formula & symmetry & method & remark & result \\
\hline
ZnCaSrSbAs & Cmc2$_1$ & r2SCAN and r2SCAN+rVV10 & signs depend on the cell's orientation & linear electro-optic coefficient r$_{42}$ 0.79 pm/V; linear electro-optic coefficient r$_{23}$ 0.22 pm/V; linear electro-optic coefficient r$_{13}$ -0.20 pm/V; linear electro-optic coefficient r$_{51}$ 0.16 pm/V; linear electro-optic coefficient r$_{33}$ 0.10 pm/V \\
Ba$_2$GeTe$_2$F$_2$ & P$\bar{4}$m2 & r2SCAN and r2SCAN+rVV10 & signs depend on the cell's orientation & linear electro-optic coefficient r$_{13}$ -6.50 pm/V; linear electro-optic coefficient r$_{51}$ 0.07 pm/V \\